crystal; space group; system; method; remark; result
monoclinic VNa3Br6; No. 5; (100) slab, 6.7 Å thick film; HSE; doubtful: the cells may differ in a second way, such as a distortion that only some of them made, so their differences needn't come from the stated change; theoretical band gap 2.87 eV
triclinic Sn5Au3Ni3La3Sb; No. 1; dopants on nearby sites; BLYP; doubtful: it includes the strain energy of another functional's geometry; interaction energy of the pair (negative for attraction) -0.002 eV